compound  space group  case  method  remark  result
phosphosilicate glass with one P to eight Si (modelled as Si32P4O74)  -  reaction Si-O + NH3 → Si-NH2 + H-O of one molecule with one Si-O bond, at one 1.65 Å bond picked for a low transition state, with the attacked Si bonded to 4 O, and the leaving O to 1 P and 1 Si at an angle of 153° to the bond  transition-state theory on r2SCAN+rVV10  not checked against measurements; the glass is a bond-switching model; the highest of 2 saddles; rough, as the saddle's unstable mode wasn't resolved; no tunnelling or back reaction  log10 of the pre-exponential factor in s⁻¹ at 25 °C, including the zero-point contribution 14.3; log₁₀ of the elementary-step rate constant in s⁻¹ once the molecule has reached the bond, at 400 °C 6.1; log10 of the reaction rate per bond in s⁻¹ at 400 °C, in equilibrium with the gas at 1 bar 1.3; log10 of the pre-exponential factor in s⁻¹ at 400 °C, including the zero-point contribution 13.9; log₁₀ of the elementary-step rate constant in s⁻¹ once the molecule has reached the bond, at 900 °C 9.4; log10 of the reaction rate per bond in s⁻¹ at 900 °C, in equilibrium with the gas at 1 bar 3.1
wurtzite AlN with B on 12.5% of the cation sites  -  stress-free, one quasi-random Al42B6N48 cell  DFT (LDA)  -  ε⊥^S (static, E ⊥ c) 8.56; static dielectric tensor component ε33 at fixed strain 10.02
amorphous HfO2 surface with an OH density of 6.7 nm⁻²  -  reaction O-H* + Hf(NMe2)4 → O-Hf(NMe2)3* + HNMe2 (Hf(NMe2)4 = tetrakis(dimethylamido)hafnium) at a full inhibitor layer of trimethoxy(phenyl)silane (bound by SiPh(OMe)3 + H* → SiC8H11O2* + CH4O; 2.5 per nm²), less one molecule per cell,, 1.19 nm² cell, gas at 10 Pa  transition-state theory on optB88-vdW//r2SCAN+rVV10  not checked against measurements; a higher saddle may lie on the way; a surface atom is drawn up, over an unknown barrier; an unconfirmed saddle; one patch of a glass that a learned potential made; the reference layer relaxed to a lower form; with estimated vibrations  activation energy of the reaction from the adsorbed state, from the local Arrhenius slope at 250 °C 0.86 eV; log10(k/s⁻¹) from the adsorbed state at 250 °C 2.0; log kb (base 10, backward reaction, s⁻¹) at 250 °C 8.4; log10 of the reactive uptake coefficient at 250 °C -6.1
bare Ru(0001) vs. amorphous Si3N4 (4.3 nm⁻² NH2, 4.3 nm⁻² NH)  -  initial uptake of bis(ethylcyclopentadienyl)ruthenium after the inhibitor butylamine (100 Pa; a layer with a one-molecule gap in each cell wherever it stays), precursor at 10 Pa  transition-state theory on rev-vdW-DF2//r2SCAN+rVV10 (no better than guessing on published processes)  this method missed its lab check on sticking probabilities; first steps on ideal surfaces, not a film's selectivity; one patch of a glass that a learned potential made; the slab has a lower form; this approach missed its lab check on selectivity; uptake on Ru(0001) may be too high; uptake on Si3N4 is rough  log10 uptake rate on Ru(0001) minus log10 uptake rate on Si3N4 at 150 °C 24.3; log10 uptake rate on Ru(0001) minus log10 uptake rate on Si3N4 at 250 °C 20.7; log10 uptake rate on Ru(0001) minus log10 uptake rate on Si3N4 at 350 °C 18.2
the gas-phase ligand exchange RhCl(PF3)2 + BH3 → RhH(PF3)2 + BH2Cl  -  -  collision-limit rate theory on PBE0-D3(BJ)//ωB97X-D3(BJ)  not checked against measurements; no saddle was found, and the real rate may be far lower; the pair may be trapped as a complex  log10 of an upper bound on the high-pressure-limit rate coefficient in cm³ molecule⁻¹ s⁻¹ at 100 °C -9.2; log10 of an upper bound on the high-pressure-limit rate coefficient in cm³ molecule⁻¹ s⁻¹ at 200 °C -9.2; log10 of an upper bound on the high-pressure-limit rate coefficient in cm³ molecule⁻¹ s⁻¹ at 300 °C -9.1; log10 of an upper bound on the high-pressure-limit rate coefficient in cm³ molecule⁻¹ s⁻¹ at 400 °C -9.1
clean W(110)  -  (cyclopentadienyl)tris(dimethylamido)hafnium adsorbed on a full inhibitor layer of pyridine (bound by pyridine → C5H4N* + ½ H2; 4.7 per nm²), 1.48 nm² cell  r2SCAN+rVV10  -  shortest C–H distance between the molecule and an inhibitor (C in the molecule, H in the inhibitor) 2.51 Å; vertical position of the precursor's Hf atom relative to the topmost non-hydrogen atom of the unperturbed layer, positive above 3.7 Å; Bader charge of the adsorbate 0.00 e
Si–N bond scission by NH4⁺/HF2⁻ in water for the Si(OH)3-N(SiH3)2 cluster model of silicon nitride  -  3 further explicit waters, etchant at 1 mol/L, its parts already together, associative path  ωB97M-V/SMD//B3LYP-D4  this method missed its lab check  ΔEel(separated reactants → product complex) -81.7 kJ mol⁻¹
Ti(N(CH3)2)(NH2)* → Ti(NH2)* + N(CH3)2* on the N/Ti-terminated TiN(100) surface  -  -  harmonic transition-state theory on rev-vdW-DF2  this method missed its lab check on barriers  log10 of the forward rate coefficient in s⁻¹ at 200 °C -8.3; log10 of the forward rate coefficient in s⁻¹ at 300 °C -4.7; log10 of the forward rate coefficient in s⁻¹ at 400 °C -2.1; log10 of the reverse reaction rate per site in s⁻¹ at unit coverages and 300 °C 9.6
Zr(NEtMe)4 adsorbed on α-quartz SiO2(0001) with 9.7 geminal silanols per nm²  -  coverage 0.70 per nm², intact  RPBE-D3//r2SCAN+rVV10  the same calculation in r2SCAN+rVV10 missed its lab check; at best metastable, as a reacted form is lower in r2SCAN+rVV10  adsorption energy (negative if bound) -0.75 eV
GaAs  -  P substituting for Ga, in its lowest form at each charge  hybrid DFT (HSE06)  -  charge-state +2 relaxation volume, Fermi level pinned to the valence band edge 0.7 Å^3; Ω_rel for q = +2 with EF at the conduction-band minimum 38.2 Å^3; sensitivity of the defect formation energy to biaxial tensile strain in the (001) plane, charge state +2, electron chemical potential at the VBM -3 meV/%; linear coefficient of E_f(ε) for uniaxial stress in the [110] direction, ε > 0 in tension, charge state +2, εF at the VBM -2 meV/%
gas-phase dissociation Nb(OMe)2⁻ → Nb(OMe)⁻ + OCH3  -  -  ωB97M-V//ωB97X-D3(BJ)  not checked against measurements  fragmentation energy at 0 K 4.99 eV
gaseous (diethylamino)trimethylsilane (SiMe3(NEt2))  -  C atom (bonded to 3 H and C; one of 2 alike), isolated molecule  r2SCAN ΔSCF on r2SCAN+rVV10 geometries  -  vacuum-referenced C 1s core-level binding energy calibrated against one experimental peak 290.21 eV; ΔBE(C 1s) vs. gas-phase CH4 (reference C bonded to 4 H) -0.63 eV; C 1s XPS shift due to initial-state effects, relative to C with 4 bonded H neighbors in CH4 vapor 0.11 eV; final-state contribution to the C 1s core-level shift relative to C bonded to 4 H in gas-phase CH4 -0.74 eV
cubic BAs  F-43m  Ti interstitial defect  G₀W₀@r2SCAN + r2SCAN relaxation energies  a lower state may be missing; less sure for a partly filled d or f shell; not converged with the cell's size; not checked against measurements  ε(-/0) − Ev 1.72 eV
tetragonal CuAl2  I4/mcm  B substituting for Cu  DFT (PBEsol)  not checked against measurements  formation energy above that of the most favorable B site, at the Cu-rich extreme where the formation energy of a native defect falls to zero 0.61 eV; formation energy above that of the most favorable B site, at the Al-rich extreme where the formation energy of a native defect falls to zero 0.00 eV; formation energy above that of the most favorable B site, for chemical potentials at the middle of their allowed range 0.17 eV
Al/V co-substituted ZrO2 (monoclinic, P21/c) with cation fractions of 9.38% and 9.38%, respectively  -  stress-free, one quasi-random Zr26Al3V3O64 cell  r2SCAN+rVV10  -  monoclinic β angle 97.8 deg; unit-cell volume per cation site 34.29 Å^3
the reaction Ta((CH3)3CN)(N(CH3)2)3(NH)* → Ta((CH3)3CN)(HN(CH3)2)(N(CH3)2)2N* on N-terminated ε-TaN(10-11)  -  -  rev-vdW-DF2  this method missed its lab check  forward activation barrier from the adsorbed reactant 1.18 eV
a-In-Ga-O (cation ratio In:Ga = 3:1)  -  O atom (neighbours Ga at 1.91 Å (which has 5 O), In at 2.23 Å (6 O), In at 2.25 Å (6 O), In at 2.36 Å (5 O)), defect-free, quenched sample 1, rearranged to a lower form, 1 eV broadening, energy scale calibrated to ZnO's measured peak  r2SCAN with a full core hole  such values missed their lab check; a learned potential made the glass  O K-edge onset energy (σ = 0.25 Mb) 532.18 eV; center of gravity of the O K-edge absorption from 528 to 548 eV 537.98 eV; 1st peak energy in O K-XANES (of 2 peaks) 534.0 eV; O K-edge absorption peak energy (2nd of 2 peaks) 537.0 eV
Cu(111) with 1.1 Br/nm² on the terrace  -  etch step *CuBr + *Br → CuBr2(g) (the Cu is an adatom, and takes Br from the terrace), 0.88 nm² cell  r2SCAN+rVV10  -  ZPVE correction to the reaction barrier -0.01 eV
scission of chemisorbed SiH into H and Si adatoms on Si-terminated NiSi2(111)  -  -  r2SCAN+rVV10//rev-vdW-DF2  not checked against measurements  reaction energy at infinite separation of the adsorbed species -0.30 eV
reaction SiClI* → SiI* + Cl* on Ru/Si-terminated CsCl-type RuSi(110)  -  -  harmonic transition-state theory on RPBE//rev-vdW-DF2  -  log10 of the forward rate coefficient in s⁻¹ at 200 °C 6.3; log10 of the forward rate coefficient in s⁻¹ at 300 °C 7.4; log10 of the forward rate coefficient in s⁻¹ at 400 °C 8.2; log10 of the reverse reaction rate per site in s⁻¹ at unit coverages and 300 °C 11.1
gas-phase dissociative electron attachment e⁻ + GaMe2Cl → GaMeCl + CH3⁻  -  -  CCSD(T)//ωB97X-D3(BJ)  not checked against measurements  0 K thermochemical limit for the reaction 3.18 eV
scandium-doped wurtzite AlN (33.3% of cation sites) with dopants only in alternate basal planes  -  stress-free, Al32Sc16N48 cell  r2SCAN+rVV10  this method missed its lab check  squared thickness-mode coupling factor k_t² 13.7 %
monoclinic InGaZnO4  P2/m  Sn substituting for Ga neighboring a Zn-site vacancy, Ga and Zn ordered in rows, charge 0, spin 1/2, about C1 symmetry, nucleus: In with 6 O at 2.13 to 2.22 Å, 2.22 Å from the atom with the most spin, the lower in isotropic coupling's size of 2 such  PBEsol on HSE06 geometries  this charge is never the stable one; the isotropic part lacks core polarization  ¹¹⁵In isotropic hyperfine constant -131 MHz; ¹¹⁵In dipolar hyperfine coupling T (A∥ = A_iso + 2T) 0.94 MHz
atomic carbon adsorbed on the Si-terminated (210) surface of TiSi (b < c < a setting)  -  -  optB88-vdW//rev-vdW-DF2  the same calculation in rev-vdW-DF2 missed its lab check; the surface itself rearranges  formation energy with CH4(g) and H2(g) as reference states 2.09 eV